We ran HSE06 ΔSCF on an O atom (bonded to 1 H at 0.97 Å and 2 In at 2.10 to 2.22 Å; bonded to the added H; 5.8 Å into the amorphous In2O3 from the interface) at an O vacancy with added 2 H (charge +4; 5.2 Å into the amorphous In2O3 from the interface) in a stack of amorphous HfO2 on amorphous In2O3 (remark: atoms' shifts narrowly missed their lab check; one small model of the interface; includes a wider rearrangement of the stack; an unsure alignment; the passivant doesn't stay bonded at the defect) and found that its defect-induced shift in the O 1s binding energy of the same atom is 1.71 eV. We ran r2SCAN+rVV10 on the band of the Si-O stretch of OH bonded to Hf and Si (one mode per cell) at the reacting site after the step O-HfCl3* + MeNH2 → O-HfCl2(NHMe)* + HCl (earlier: HfCl4 binds at O-H and loses Cl as HCl) on α-cristobalite SiO2(101) surface with 4.9 single silanol groups per nm² (computational cell 1.6 nm² in area) (remark: such values missed their lab check in r2SCAN+rVV10; the product may have lower forms) and found that its harmonic vibrational frequency is 836 cm⁻¹. We ran HISS on the point defect C(O) in A-type La2O3 (total magnetization (μB): 1 for q = +3, 2 for q = +2, metastable minimum for q = +2) (remark: one charge is never the lowest (negative U); a lower electronic state was found; the host also self-traps holes; such values missed their lab check) and found that its vertical luminescence energy for valence-band hole capture, initial defect charge +2 is 3.38 eV and its vertical photoionization energy for hole emission from charge state +3 is 5.79 eV. When the band of the skeletal bend at Si bonded to three C and O (mixed with the motion of the slab's own bonds; one mode per cell) at the reacting site after the step O-H* + SiMe3(NMe2) → O-SiMe3* + HNMe2 on Si0.5Ge0.5(100), with OH on each dimer's Si and H on its Ge, on alternate sides of the row (1.2 nm² cell) is calculated with DFT-PBEsol (remark: one random arrangement of the alloy; the product may have lower forms), the harmonic vibrational frequency is 293 cm⁻¹. When the (Ti(Zr)–Mg(Zr)) defect complex in baddeleyite (ZrO2) (in the q = -2 charge state) is calculated with DFT (r2SCAN) (remark: such values missed their lab check), the initial-state O 1s BE shift vs. pristine bulk (one atom, 0.6 Å from defect center) is -0.18 eV, the initial-state O 1s BE shift vs. pristine bulk (one atom, 2.3 Å from defect center) is -0.14 eV, the initial-state O 1s BE shift vs. pristine bulk (one atom, 2.4 Å from defect center) is -0.72 eV, the initial-state O 1s BE shift vs. pristine bulk (one atom, 2.5 Å from defect center) is -0.14 eV, the initial-state O 1s core-level shift (CLS, binding-energy scale) from the perfect lattice for one atom in the shell 2.9 Å from the defect center, ranked 3rd of the shell's 3 site classes by decreasing value is -0.82 eV and the initial-state ΔEB(O 1s) w.r.t. perfect crystal (one atom at r = 2.9 Å from defect center, 2nd highest value of 3 site types at this r) is -0.71 eV. We ran B3LYP-D4/C-PCM on the first intermediate in the aqueous cleavage of the Si-O bond of Si(OSi(OH)3)(OH)2-OSi(OH)3 (a cluster model of SiO2) by HF2⁻ (3 further explicit waters, etchant at 1 mol/L, associative path; at this point: adduct) and found that its entering group–reaction centre–leaving group bond angle is 91 deg. When the reaction AlH(CH3)2* → AlH(CH3)* + CH3* on Al-terminated RuAl(100) precovered with 2.5 (EtCp) per nm² (1.61 nm² cell) is calculated with rev-vdW-DF2 (remark: this method missed its lab check on clean surfaces' barriers; the barrier may be too high, as the path starts above the reactants' lowest state; the layer rearranges into a higher form than its reference, and a lower one may exist; the search may have missed a lower arrangement of the layer; the barrier may be too low, as DFT didn't follow the whole path; the clean surface's cell may differ in width), the transition-state energy relative to that on the clean surface, both referenced to the gas phase is 1.67 eV. When the reaction RhCp(CO)2(g) + 29/2 O3(g) → Rh(s) + 7 CO2(g) + 29/2 O2(g) + 5/2 H2O(g) is calculated with rev-vdW-DF2 (remark: this method missed its lab check, putting depositions too far uphill), the electronic energy change of the reaction, ΔE is -50.47 eV, the reaction free energy at 200 °C with each gas at 1 bar is -55.78 eV, the reaction free energy at 300 °C with each gas at 1 bar is -56.95 eV and the reaction free energy at 400 °C with each gas at 1 bar is -58.09 eV. We ran ωB97X-D3(BJ) on gaseous Ti(iPr-amd)Cl3 (iPr-amd: N,N'-diisopropylacetamidinate) and found that its molecular dipole moment is 7.13 D. We ran rev-vdW-DF2 on the elementary step CHCCH* → CHC* + CH* on NiSi(111) (Ni/Si termination) precovered with 13.0 O per nm² (slab area 1.16 × 10⁻¹⁴ cm² per cell) (remark: this method missed its lab check on clean surfaces' barriers; the surface itself rearranges; the layer rearranges into a lower form than its reference; the layer has a lower arrangement that the search missed; the barrier may be too high, as the path starts above the reactants' lowest state; counts from the reactant's rearranged layer; the top may be too high, as its layer is in a higher form than the reactant's; may include a further rebuilding of the surface) and found that its Ea from the adsorbed reactant is 2.35 eV. When 3C-SiC (F-43m) containing 3.0×10²¹ cm⁻³ of substitutional Tl_Si (6.25% of the Si sublattice) (neutral dopants on a regular lattice, r2SCAN cell of the dopant-free crystal, SOC off) is calculated with DFT (r2SCAN) (remark: not checked against measurements; its carriers are neither clearly free nor bound; the valence band edge is ill-defined), the computed center of gravity of the in-gap impurity band relative to the valence-band maximum is 0.12 eV, the computed E_min − E_VBM for the impurity band in the gap is -0.10 eV, the computed upper edge of the in-gap impurity band relative to the VBM is 0.31 eV, the filling fraction of the dopant-induced band in the gap is 61 %, the Tl contribution to the impurity band in the band gap is 14 % and the combined contribution of the sites adjacent to the Tl dopant to the in-gap defect band is 35 %. We ran r2SCAN ΔSCF on HSE06 geometries on a Si atom (bonded to 4 C at 1.88 to 1.90 Å; 4.2 Å from the defect's centre; 6.8 Å into the 4H-SiC from the other interface) at interstitial H (charge +1; 7.3 Å into the 4H-SiC from the interface) in a stack of (11-20) 4H-SiC with a nitrided SiO2 dielectric (remark: atoms' shifts narrowly missed their lab check; one small model of the interface; the frozen core made Si's shifts 12% too large in test molecules) and found that its defect-induced shift in the Si 2p binding energy of the same atom is 0.38 eV. We ran RPBE on r2SCAN geometries on Mg on Zr's site in amorphous ZrB2 (mean over sites) (remark: not checked against measurements; a learned potential made the glass) and found that its E_sub (vs. bulk Mg and bulk Zr) is 1.82 eV. We ran DFT (r2SCAN) on an O atom (bonded to 1 In and 2 Ga; 2.89 Å from the defect) at interstitial H (charge -1; as H on metal; nearest metals In at 1.9 Å, In at 2.1 Å, Ga at 2.8 Å, In at 3.0 Å and Ga at 3.0 Å) in a-InGaZnO (In:Ga:Zn = 1:4:1) (remark: not checked against measurements; a learned potential made the glass; usually not the lowest form at this charge; without the cell's charged background, about 0.2 eV higher per unit of positive charge; with the core hole its sign may differ) and found that its initial-state O 1s binding energy relative to the average for oxygen in the defect-free film is -0.15 eV and its initial-state O 1s core-level shift (CLS) from the same atom's binding energy in the pristine structure is -0.25 eV. When the transition state for diffusion of O into the Mo/Si-terminated tetragonal MoSi2(110) surface (9.3 at./nm² of adsorbed O (5 per simulation cell), path linking the weakest-bound atom's most stable surface and subsurface (to 2.15 Å depth) sites, others as surface spectators) is calculated with rev-vdW-DF2 (remark: a whole plane shifted sideways, so it may depend on the slab's size; the highest saddle may be that of a move along the surface; the saddle leads to a state with a displaced host atom; the saddle leads to a state with another adatom moved), the maximum displacement of a substrate atom due to all O atoms in the supercell is 1.90 Å and the energy needed to deform the host lattice to accommodate all O atoms in the cell is 3.58 eV. We ran r2SCAN on HSE06 geometries on the (Zn(Si)–Te(Si)) defect complex in diamond cubic Si (space group Fd-3m, #227) (charge +1, spin 1/2, about Cs symmetry, nucleus: Zn with 3 Si at 2.32 to 2.39 Å and 1 Te at 2.69 Å, part of the defect, 2.39 Å from the atom with the most spin) (remark: probably depends on the cell's size; the isotropic part lacks core polarization) and found that its a_iso(⁶⁷Zn) is -12.5 MHz and its axial hyperfine parameter b(⁶⁷Zn) (where A∥ = a + 2b) is 7.92 MHz.